Calculated properties

DFT (r2SCAN) gives ordered Mn8Si0.5Ge0.5 (C2/m) a formation energy of 0.38 eV/atom.
PET-OMAD-S (machine-learned potential) predicts that Al7As3Bi4 (R3m) has a formation energy of -0.06 eV/atom.
DFT (LDA) gives Ni2HfSi (Pmma) (remark: doubtful: it includes the strain energy of another functional's geometry) a formation energy of -0.63 eV/atom.
DFT (r2SCAN) gives In3Ga4BP8 (P3m1) a formation energy of -0.28 eV/atom.
DFT (r2SCAN) gives Cd2Zn5S5Se2 (R3m) a formation energy of -0.87 eV/atom.
DFT (LDA) gives In3NAsSb (Cm) (Cm order with 56% unlike pairs) (remark: doubtful: it includes the strain energy of another functional's geometry) a formation energy of 0.00 eV/atom.
hybrid DFT (HSE06) predicts that CdCrRh2 (P4/mmm) (remark: doubtful: a missing or small moment may come from starting with too little spin, or none) has a formation energy of 0.17 eV/atom.
hybrid DFT (HSE06) gives Na5AuCl4 (C2/m) a formation energy of -1.53 eV/atom.
SCAN predicts that WTeO6 (P2/m) (remark: doubtful: it includes the strain energy of another functional's geometry) has a formation energy of -1.58 eV/atom.
MACE-MPA-0 (machine-learned potential) gives CoPd2Ni9 (I4/mmm) (I4/mmm order with 67% unlike pairs) a formation energy of 0.04 eV/atom.
DFT-PBEsol predicts that Sc2AgZn (Pmma) has a formation energy of -0.34 eV/atom.
rev-vdW-DF2 predicts that ordered Cs0.75Rb0.25Cl (Im-3m) has a formation energy of -2.17 eV/atom.
r2SCAN+D3(BJ) gives TiMoSe2Te2 (C2/m) a formation energy of -0.66 eV/atom.
MACE-MPA-0 (machine-learned potential) gives Fe2PtPdNi4 (Pmm2) a formation energy of -0.10 eV/atom.
DFT (r2SCAN) gives ZrAl5C4 (P3m1) a formation energy of 0.00 eV/atom.
PET-OMat-S (machine-learned potential) gives HgZn5Se2Te4 (P3m1) a formation energy of -0.46 eV/atom.